DFT results

[r2SCAN+rVV10 on r2SCAN geometries] additional gallium atom in the amorphous SiO₂ matrix, Fermi level at mid-gap (remark: not checked against measurements; a learned potential made the glass): most stable charge state = 1 e
[DD-PBE0 on r2SCAN geometries] additional beryllium atom in the amorphous Al₂O₃ matrix, Fermi level at mid-gap (remark: not checked against measurements; a learned potential made the glass): most stable charge state = 2 e
[r2SCAN meta-GGA] interstitial Sb in organosilicate glass (SiCOH) with a methyl-to-Si ratio of 1, Fermi level at mid-gap (remark: not checked against measurements; the glass is a bond-switching model): most stable charge state = 0.00 e
[HSE06 on r2SCAN geometries] additional potassium atom in the amorphous Al₂O₃ matrix, Fermi level at mid-gap (remark: not checked against measurements; a learned potential made the glass): most stable charge state = 1 e
[HSE06 on r2SCAN geometries] Si (silicon) [Fd-3m], interstitial C at the 30° Shockley partial, Burgers vector 1/6⟨112⟩, line along ⟨110⟩, glide plane (111), core structure: glide set, with its core atoms paired along the line, one defect per 15.4 Å of line (remark: not checked against measurements): most stable charge state (at the core, Fermi level at mid-gap) = 0.00 e, most stable charge state (in the bulk, Fermi level at mid-gap) = 0.00 e, transition level above the bulk valence band (+1/0, in the bulk) = 0.32 eV, transition level above the bulk valence band (0/-1, in the bulk) = 1.02 eV
[r2SCAN+rVV10 on r2SCAN geometries] one Ga atom dissolved in the fluorosilicate dielectric (SiOF) with 7% F, Fermi level at mid-gap (remark: not checked against measurements; the glass is a bond-switching model): most stable charge state = 1 e
[HSE06 on r2SCAN geometries] single Zn interstitial in a-C:H with 36% H content, Fermi level at mid-gap (remark: not checked against measurements; the glass is a bond-switching model; no lower charge was tried): most stable charge state = 0.00 e
[r2SCAN+rVV10 on r2SCAN geometries] additional copper atom in the amorphous La₂O₃ matrix, Fermi level at mid-gap (remark: not checked against measurements; a learned potential made the glass): most stable charge state = 1 e